Computed values

* Y3ZrIr8 (Cm), neutral Y vacancy (next to 12 Ir, 1 Y and 3 Zr), 36 atoms per supercell: DFT (r2SCAN) average outward relaxation of the first-neighbor shell around the defect -0.099 Å, largest displacement magnitude among host-lattice atoms 0.504 Å
* Hf3TiS7Se (Cm), neutral Se-on-S antisite (site 3 of 7), 36-atom cell: r²SCAN+D3(BJ) average outward relaxation of the first-neighbor shell around the defect 0.028 Å, largest displacement magnitude among host-lattice atoms 0.041 Å